Calculated properties

A sheet of PbI2 (lead iodide) (P63mc) (4-layer) was studied in PBEsol+D3(BJ), where its EA equals 3.98 eV.
Within PET-MAD-S 1.6 (machine-learned potential), TiZrSiGe(010) (P21/m) (thickness t = 5.6 Å) is found to have a surface energy per unit area of 1.78 J/m^2.
MgSn2O3 (Cmc21) was studied in SevenNet-l3i5+D3(BJ) (machine-learned potential) (remark: doubtful: it relaxed to a cell whose proportions differ from the given one's by over 8%), where its average volume per atom equals 15.8 Å^3/atom.
CdZnSi2O6 (Cm) was studied in HSE06@PBE, where its calculated E_gap equals 3.16 eV.
Within PBE, Sn4S5Te2Se (Cm) (remark: doubtful: it includes the strain energy of another functional's geometry) is found to have an E_form of -0.20 eV per atom.
Bi substituting for Ge in alpha-quartz germanium dioxide (P3221) (11.1% Bi doping) was studied in PBEsol, where its lattice parameter c equals 5.731 Å, its average bond length at the dopant site (4 nearest neighbors) equals 2.113 Å and its relative variation of the volume per atom equals 5.329 %.
SnSSe (P-3m1) was studied in MACE-MPA-0+D3(BJ) (machine-learned potential), where its average volume per atom equals 24.0 Å^3/atom.
Within PBEsol, Pt2GeSi (P4mm) is found to have a bulk elastic modulus of 182 GPa.
Within r²SCAN, the (11-20) surface of HfZrSe4 (R-3m) (5.0 Å film) (remark: doubtful) is found to have an E_vac − E_F of 4.78 eV.
Within PBEsol, beta-antimony trioxide(001) (thickness t = 10.8 Å) is found to have a ⟨d_NN⟩ of 2.015 Å, a film thickness (nucleus to nucleus) of 10.29 Å and a smallest interatomic separation of 1.963 Å.
Within PET-OMat-S (machine-learned potential), ordered W0.5Mo0.5C(10-10) (P-3m1) (thickness t = 5.1 Å) is found to have a surface energy per unit area of 2.21 J/m^2.
Cd substituting for Al in AlBN2 (Cm) (25% Cd doping) was studied in r²SCAN, where its calculated widest DOS gap near the Fermi level E_F equals 2.409 eV and its calculated gap between the highest occupied and lowest unoccupied levels equals 0.000 eV.